Hf$_3$S$_2$Se$_3$Te [Cm, no. 8], sheet, 2-layer-thick film / r2SCAN+D3(BJ) / cleavage energy: 0.33 J/m2
TiSn2Se6 [C2/m], sheet, 2 layers / r2SCAN+D3(BJ) / cleavage energy: 0.32 J/m2